Computed values

| formula | space group | case | functional | remark | result |
|---|---|---|---|---|---|
| CdY2Ag | No. 123 | (001) in-plane biaxial strain of +2.4% | DFT (r2SCAN) | without LO-TO splitting | highest phonon wavenumber at q = 0 (without LO–TO splitting) 148 cm^-1 |
| Zn2Mg2SeTe3 | R3m | - | PET-OMat-S (machine-learned potential) | - | softest optical mode frequency at q = 0 (negative if unstable) 30.22 cm^-1 |
| In2GaTe2Se | No. 164 | - | HSEsol | - | theoretical VBM–CBM gap 0.0 eV |
| Y3ScS6 | No. 8 | - | r²SCAN+D3(BJ) | - | E_f -2.4 eV atom⁻¹ |
| CoNiAgIr | Pmm2 | +1% uniaxial strain along [010] | DFT (r2SCAN) | - | theoretical VBM–CBM gap 0.0 eV |
| Ca4AsBiO | No. 107 | - | MS2 | doubtful: it includes the strain energy of another functional's geometry | E_f -1.7 eV atom⁻¹ |
| In2AlGaSe4 | P1 | - | DFT (PBEsol) | - | E_f -0.5 eV atom⁻¹ |
| Rh2PdAl | No. 123 | - | DFT (PBEsol) | - | electronic DOS in a window of about ±0.2 eV centered on the Fermi energy 0.787 states/eV per atom; avg. Fermi velocity vF 4.272 10⁵ m/s; isotropic shear modulus μ (Hill approximation) 86.15 GPa; Young's modulus (Voigt–Reuss–Hill average) 229.4 GPa; elastic tensor component C11 313.4 GPa; elastic tensor component C12 157.0 GPa |